First-principles data

formula  symmetry  case  theory  remark  result
zinc-blende Si₀.₅Ge₀.₅  F-43m, cubic  Nb_Si defect, ordered phase of the alloy, minimum-energy defect configuration at each q  DD-r²SCAN  not checked against measurements  relaxation volume ΔV_rel of the -1 charge state, Fermi energy at the valence band edge 11.5 Å3; charge-state -1 relaxation volume, Fermi level pinned to the conduction band edge 14.2 Å3; sensitivity of the defect formation energy to biaxial tensile strain in the (001) plane, charge state -1, electron chemical potential at the VBM -81 meV/%; rate of change of formation energy with axial tensile strain, stress applied along [110] only, charge -1, electron chemical potential at the valence band maximum -39 meV/%
zinc-blende InP  F-43m  Au on In's site, charge +1, spin 3/2, about Td symmetry, nucleus: In with 4 P at 2.56 Å, 7.22 Å from the atom with the most spin, mean of 12 alike  DD-PBE0 on HSE06 geometries  the ground state is unsure  spin-up minus spin-down electron count in the atom's Voronoi cell -0.001 electrons
an adlayer of Me-amd on Al/Ru-terminated RuAl(110)  -  1.01 nm² cell, Me-amd: N,N'-dimethylacetamidinate  RPBE//rev-vdW-DF2  not checked against measurements; the surface itself rearranges; at best metastable in rev-vdW-DF2; a forced packing, past saturation  integral formation energy per adsorbate at 4.9 nm⁻² coverage, vs. CH₄(g), NH₃(g) and H₂(g) 7.45 eV
O-vacancy defect near the HfO₂(100) (orthorhombic)/SiO₂ (amorphous) interface  -  at a depth of 4.6 Å in amorphous SiO₂ from interface 2, 2-fold coordinated by Si  DFT (r2SCAN)  one site in one model; not converged with the cell's size; the same calculation in HSE06 missed its lab check  U_eff = E(q+1) + E(q−1) − 2E(q) at q = +1 -2.66 eV